Computed values

DyCeFe2Si2 (space group P4mm), +0.5% biaxial strain in the (001) plane by PET-OMat-S (machine-learned potential) => total energy per atom referenced to zero strain 0.572 meV atom⁻¹, direction-averaged in-plane stress σ_ip (positive for tension) 1.022 GPa
Al3Sc5N8 (space group Pm, no. 6), ordering with Pm symmetry, 33% of pairs unlike by PBE => cell volume per atom 10 Å³/atom
La2Cl3Br3 (space group Pm, no. 6) by PBE => cell volume per atom 30 Å³/atom
Ru2BiScO6 (space group R3, no. 146) by MACE-MPA-0 (machine-learned potential) => softest optical mode frequency at q = 0 (negative if unstable) 109.3 cm^-1
PtCoSi2 (space group P4mm, no. 99) by LDA (remark: doubtful) => DOS within ~0.2 eV of E_F 0.486 states/eV per atom
ZnIrTh (space group P-62m, no. 189) by PBEsol => softest optical mode frequency at q = 0 (negative if unstable) 75.09 cm^-1
β-GaN by LDA => energy relative to wurtzite 4.30 meV atom⁻¹
MoCo2 (space group Fd-3m), -1.2% biaxial strain in the (001) plane by PET-OMat-S (machine-learned potential) => total energy per atom referenced to zero strain 4.512 meV atom⁻¹, direction-averaged in-plane stress σ_ip (positive for tension) -5.181 GPa
MgCdHgSe3 (space group P3m1), -1.6% biaxial strain in the (11-20) plane by PBEsol+D3(BJ) => calculated minimum direct band gap 0.376 eV
Cd6SSe2Te3 (space group P3m1, no. 156) by r2SCAN (remark: doubtful) => cell volume per atom 31 Å³/atom
PtTa3Si4 (space group Pm, no. 6) by MACE-MPA-0 (machine-learned potential) (remark: doubtful: it relaxed to a cell whose proportions differ from the given one's by over 8%) => formation energy from the elements -0.3 eV atom⁻¹
Fe3Ge (space group Pm-3m, no. 221) by SCAN => calculated electronic band gap 0.0 eV
Hf3Si3N8 (space group R3) by PET-OMat-S+D3(BJ) (machine-learned potential) => formation energy from the elements -1.3 eV atom⁻¹
Al2S2Se (space group P-3m1, no. 164) by RPBE (remark: doubtful) => electron band mass 0.26 m0
HfAl2SrO6 (space group P4/mmm, no. 123), under 6 GPa pressure by HSE06@PBE => calculated minimum direct band gap 4.652 eV
W4S3Se5 (space group P3m1), P3m1 order with 10% unlike pairs by RPBE (remark: doubtful: it includes the strain energy of another functional's geometry) => formation energy from the elements -0.5 eV atom⁻¹
Al2GaInSe6 (space group R3, no. 146) by GW (G0W0 from PBE) (remark: doubtful: the step to a band edge, which was taken from another method's bands, may not hold here) => calculated electronic band gap 0.9 eV
Ca3PH3 (space group Pm-3m, no. 221) by PBE => electron band mass 0.69 m0
Sn2ZrTiO6 (space group P4mm) by rSCAN => calculated electronic band gap 1.8 eV
NiRuPt2Si4 (space group Pm, no. 6), under 12 GPa pressure by AM05 => DOS within ~0.2 eV of E_F 0.325 states/eV per atom
BiGaPAs (space group Pmm2) by PBEsol (remark: without LO-TO splitting) => highest Γ-point phonon frequency 312 cm^-1
MoZrN2 (space group P-6m2, no. 187) by PBE => product of resistivity and electron mean free path in the ab plane 13.02 10⁻¹⁶ Ω m², ρλ along the c-axis 19.29 10⁻¹⁶ Ω m²
Ru2SrAs2 (space group I4/mmm, no. 139) by PBEsol => ρλ along the c-axis 17.84 10⁻¹⁶ Ω m²
C2SiN4 (space group Cc) by PBE => cell volume per atom 8 Å³/atom